Computed values

wurtzite GaN (space group P63mc), Ca on Ga's site next to S on N's site, charge 0, C3v symmetry by r²SCAN → mean distance from S to 3 Ga neighbours (for the defect's S) 2.223 Å, net spin moment 0 μB